DFT (PBEsol) gives O₆Pb₂SnZr [P4/mmm] a mass density of 8.614 g/cm^3, a mean nearest-neighbour distance of 2.211 angstrom, a lattice parameter a of 4.124 angstrom, a cell parameter along the c axis of 8.163 angstrom and an average of the 6 shortest interatomic distances from the Zr site of 2.064 angstrom.
DFT (PBEsol) gives ScAg4 [I4/m] (at 6 GPa) a ΔV/V_0 of -4.623 %.